First-principles data

Q: What does PBE give for a neutral Hᵢ center in C1 Ge3 Si4 in #38 (32 atoms/cell) (remark: doubtful: the average over energy may be far from the value at the Fermi level itself, and can even change the other way)?
A: The density of states within about 0.4 eV of the Fermi level is 0.141 states/eV per atom.

Task: estimate the r2SCAN result for a neutral Ti_Ru center in CsCl-type TiRu (32 atoms/cell).
Answer: density of states within about 0.4 eV of the Fermi level 0.442 states/eV per atom

Q: What does GFN1-xTB (tight binding) give for SiC in C2?
A: The density of states within about 0.4 eV of the Fermi level is 0.214 states/eV per atom.

Q: What does optB86b-vdW give for Al2 Ga2 N1 P1 Sb2 in #3?
A: The density of states within about 0.4 eV of the Fermi level is 0.243 states/eV per atom.